Simulation summary

Si(100)-(2×1), with one F on each dimer atom, C atom (bonded to 3 H and N; one of 2 alike) of intact adsorbed HNMe2, coverage 0.85 per nm²; PBEsol ΔSCF on r2SCAN+rVV10 geometries (remark: not checked against measurements); core-level C 1s binding-energy shift (relative to C bonded to 3 H and N in gaseous HNMe2): 0.28 eV
InGaZnO4 [P2/m], vacancy of Zn, Ga and Zn ordered in rows, charge -2, atom: Ga with 5 O at 1.87 to 2.02 Å, 3.1 Å from the defect; r2SCAN ΔSCF (remark: such values missed their lab check, which had only other elements); EB(Ga 2p) − EB(Ga 2p, perfect crystal): -0.94 eV; initial-state Ga 2p binding-energy shift with respect to the pristine crystal: -0.96 eV; final-state term of the Ga 2p CLS (referenced to the defect-free bulk): 0.02 eV
SiOCH, modeled as methylated amorphous SiO2 with 2.8 Si-CH3 and 1.4 OH per nm², reaction O-H* + SiMe3(NEt2) → O-SiMe3* + HNEt2 (SiMe3(NEt2) = (diethylamino)trimethylsilane), 1.45 nm² cell, gas at 10 Pa; transition-state theory on ωB97M-V//r2SCAN+rVV10 (remark: r2SCAN+rVV10 missed its lab check on sticking probabilities; one patch of a glass that a learned potential made; the slab may have a lower form); log10(r_net / s⁻¹) per site at 150 °C, competing reactions neglected: 0.5; log10(r_net / s⁻¹) per site at 250 °C, competing reactions neglected: -0.2; log10(r_net / s⁻¹) per site at 350 °C, competing reactions neglected: -0.7; log10(r_net / s⁻¹) per site at 450 °C, competing reactions neglected: -1.0
bond scission of adsorbed CH3CC that gives CH2CC* and H* on ruthenium (10-15); optB88-vdW//rev-vdW-DF2 (remark: not checked against measurements); ΔE_rxn (species adsorbed separately): -0.18 eV
CuAl [C2/m], Ni_Al center, the 2d Al site, cell with β = 125°; PBEsol + defect scattering theory (remark: not checked against measurements); orientationally averaged specific residual resistivity (dilute limit): 6.48 μΩ cm per at.%
extra Se atom at an in-layer interstitial site of free-standing ML 2H-WSe2 at 4% tensile biaxial strain; r2SCAN+rVV10 (remark: the same atoms are lower as another defect; such values missed their lab check); E(+1/0) - E_VBM: 0.38 eV; E_CBM - E(+1/0): 0.73 eV; Fermi-level position of the +1/0 charge-state transition, with the vacuum level as zero: -5.02 eV; E(0/−1) - E_VBM: 1.24 eV; E_CBM - E(0/−1): -0.12 eV; Fermi-level position of the 0/-1 charge-state transition, with the vacuum level as zero: -4.16 eV
bare TiN(100), surface Ti atom (bonded to 5 N, and to 2 C of the adsorbate; 0.1 Å below the adsorbate-free surface's top heavy atom) beside intact adsorbed thiophene, coverage 0.86 per nm²; PBEsol ΔSCF on r2SCAN+rVV10 geometries (remark: its lab check passed, but had no case like this; its calibration, in a metal, may not carry over); Ti 2p3/2 binding energy (referenced to the Fermi level, calibrated to one measured line): 454.87 eV
NbIr [Pmma]; r2SCAN + SOC (remark: not checked against measurements; the lattice has imaginary phonons at 295 K in one or more functionals); areal ballistic conductance for transport normal to the (111) plane: 0.969 ×10¹⁵ S/m²; orientation-averaged ballistic conductance per unit area: 0.862 ×10¹⁵ S/m²
SiH2Br* on ScSi(010) (Sc/Si termination, cell with c < a < b); rev-vdW-DF2 (remark: a bond is so stretched that an adsorbate may be little more than its pieces; some starts fell apart, so it may be short-lived); shortest bond between an Si atom of the adsorbate and an Si atom of the surface: 2.49 Å; nearest-neighbour Si_ads–Sc_surf distance: 2.76 Å; nearest-neighbour H_ads–Sc_surf distance: 2.03 Å; nearest-neighbour Br_ads–Sc_surf distance: 2.70 Å; longest silicon-hydrogen bond length in the adsorbate: 1.64 Å
clean (001) surface of C54-TiSi2, HfCl4 adsorbed on a full inhibitor layer of pyridine (bound by pyridine → C5H4N* + H*; 3.8 per nm²), 1.57 nm² cell; optB88-vdW//r2SCAN+rVV10 (remark: not checked against measurements; the slab has a lower form); E_ads of the molecule (negative = bound): -0.74 eV
3C-SiC, (P_Si–B_C) defect complex, in its lowest form at each charge; r2SCAN (remark: not checked against measurements); minimum principal component of the elastic dipole tensor, charge state +1, Fermi level at the valence band maximum (positive for expansion): -2.2 eV; intermediate principal value of the elastic dipole tensor (positive = expansive) for charge state +1, Fermi level at the VBM: 5.6 eV; largest elastic dipole eigenvalue at charge +1, Fermi energy at the valence-band maximum (positive if the lattice expands): 6.8 eV
the 180° domain wall on (10-10) in wurtzite Al0.870Sc0.130N, the zigzag inversion boundary IDB*, one random arrangement of 216 sites; r2SCAN+rVV10; lattice parameter a of a single domain: 3.162 Å; unit-cell edge c of a single domain: 4.999 Å
amorphous ternary oxide containing gallium and zinc in a mole ratio of 5 to 1, O atom (of those within 4 Å) whose 1s level changes most at an O vacancy holding one H (charge -1; with two electrons trapped on metals); r2SCAN ΔSCF (remark: not checked against measurements; a learned potential made the glass; most sites are probably less stable than at charge +1); 1-standard-deviation spread of the O 1s XPS chemical shift over 6 sites: 0.54 eV
a-Al2O3 with a surface OH coverage of 7.2 per nm², reaction [C4H10O3P]* + Mo(CO)6 → [C4H10O3P]Mo(CO)5* + CO at a full inhibitor layer of butylphosphonic acid (bound by BuPO3H2 + OH* → PC4H10O3* + H2O; 5.4 per nm²), less one molecule per cell,, 1.11 nm² cell, gas at 10 Pa; transition-state theory on r2SCAN+rVV10 (remark: not checked against measurements; no saddle was found; one patch of a glass that a learned potential made; the products lie above the transition state; the reference layer relaxed to a lower form; the slab has a lower form; with estimated vibrations); log10 of the fraction of impinging molecules that react at 250 °C: -16.4
monoclinic HfO2 [P2_1/c], Te_O center, on the O site with 3 Hf neighbours at a mean 2.08 Å, net spin 1 μB at charge +3 and 0 μB at charge +2, in a metastable form at charge +3; r2SCAN (remark: it has rearranged away from the named sites; one charge is never the lowest (negative U); such energies were too low in their lab check); vertical luminescence energy for conduction-band electron capture, initial defect charge +3: 2.47 eV; vertical excitation energy from the defect level to the CBM, initial charge state +2: 4.28 eV
3-layer stack of WSi2N4 in AbBcBbA BcCaCcB AbBcBbA stacking, sites lettered from the bottom, anions in capitals; r2SCAN+rVV10 (remark: not checked against measurements); electrostatic potential offset of layer 2 relative to layer 1 (averaged over each layer's atoms, layers labelled from the bottom): 132.3 mV; number of electrons transferred per unit area from layer 1 to layer 2 above it: -2.70 ×10¹² cm⁻²; electrostatic potential offset of layer 3 relative to layer 2 (averaged over each layer's atoms, layers labelled from the bottom): -132.3 mV; number of electrons transferred per unit area from layer 2 to layer 3 above it: 2.70 ×10¹² cm⁻²
Al6Re [Cmcm], Re on Al's site, site of multiplicity 8 and symmetry ..m; r2SCAN; relaxation volume in a 112-site supercell: -1.1 Å3
c-BN, C_N center, charge 0, spin 1/2, about C3v symmetry, nucleus: B with 1 C at 1.56 Å and 3 N at 1.56 to 1.59 Å, 1.56 Å from the atom with the most spin, mean of 3 alike; DD-PBE0 on HSE06 geometries; a_iso(¹¹B): -8.84 MHz; axial part b of the boron-11 hyperfine tensor (where A∥ = a + 2b): 2.69 MHz; ¹¹B quadrupolar coupling constant CQ: -1.35 MHz; ∫(ρ↑ − ρ↓) dV over the atom's Voronoi cell: 0.007 electrons
third transition state in the aqueous cleavage of the Si-O bond of Si(OH)F2-OSiH3 (a cluster model of SiO2) by H3PO4 with H3O⁺, 3 further explicit waters, etchant at 1 mol/L, its parts already together, associative path; at this point: Si-O breaks; B3LYP-D4/C-PCM; Si–O distance to the leaving group: 2.300 Å; imaginary frequency magnitude: 158 cm-1
missing oxygen atom in amorphous In-Ga-Zn oxide with In, Ga and Zn in the atomic ratio 10:1:1, mean over samples, Fermi level at the conduction band minimum, against ½O2; HSE06 (remark: a learned potential made the glass; not checked against measurements); sum of the lowest formation energy and the long-range migration barrier, charge +2: 2.39 eV
reaction IrCp(CO)2* + O* → IrCp(CO)* + CO2* on Ir(211); RPBE//rev-vdW-DF2 (remark: this method puts whole depositions too far uphill; a pose with a barely broken bond is lower); ΔE_rxn (species adsorbed separately): 0.37 eV
bixbyite In2O3 [Ia-3], Br_O center, charge +1, atom: O with 4 In at 2.07 to 2.24 Å, 4.4 Å from the defect; HSE06 ΔSCF on r2SCAN geometries (remark: such values missed their lab check); EB(O 1s) − EB(O 1s, perfect crystal): 0.70 eV
gaseous PH2(OEt), name: ethoxyphosphine; binary-encounter-Bethe (BEB) theory on Hartree-Fock orbitals with an ωB97M-V threshold (remark: not checked against measurements); total electron ionization cross section at 10 eV: 0.0181 Å²; total electron ionization cross section at 12 eV: 0.377 Å²; total electron ionization cross section at 15 eV: 1.26 Å²; total electron ionization cross section at 20 eV: 3.47 Å²; total electron ionization cross section at 30 eV: 6.95 Å²; total electron ionization cross section at 50 eV: 9.90 Å²
the reaction SiHF3* → SiF3* + H* on Si-terminated tetragonal MoSi2(112); rev-vdW-DF2 (remark: not checked against measurements); ΔE_rxn (species adsorbed separately): -1.00 eV